## BaPbTi2O6 (Pmm2), 1 + 1 superlattice
HSE03 results
calculated band gap: 2.79 eV

## CsSnClIBr (P4/mmm), periodic 1/1 multilayer
PBE results
harmonic average of the effective mass of holes over crystal directions: 0.059 m_e